DFT results

| formula | system | method | energy of substitution [eV] |
|---|---|---|---|
| monoclinic Ba<sub>2</sub>TiO<sub>4</sub> | Lu dopant on a Ti site (Lu<sub>Ti</sub>), site fraction 1/4 | HSE06 hybrid DFT | 3.96 |